Calculated properties

CuCrS2 (R3m) / PBE / formation energy from the elements -0.53 eV atom⁻¹
Ni$_{4}$LaP$_{3}$ (No. 123) / r2SCAN / formation energy from the elements -0.83 eV atom⁻¹
LaOSe (No. 64) / G0W0 with spin-orbit coupling / theoretical electronic band gap 1.71 eV
PbTl$_{2}$F$_{6}$ (No. 164) / HSE06 / theoretical E$_{g}$^dir 3.74 eV
AlUSi (No. 191) / PBE / volumetric mass density 8.24 g/cc / E$_{hull}$ (compound itself excluded from the hull) 177 meV atom⁻¹ / cohesive energy per atom 4.86 eV atom⁻¹ / Fermi-level density of states 2.36 per eV per atom
SnGaGd$_{6}$ (No. 225) / r2SCAN / formation energy from the elements -0.43 eV atom⁻¹
W$_{2}$Ta$_{2}$Sr$_{2}$O$_{13}$ (No. 139) / r2SCAN / V/N 13.1 Å³/atom
goethite (FeO$_{2}$H) / r2SCAN+U+rVV10 / net magnetic moment μ 0.00 μB/atom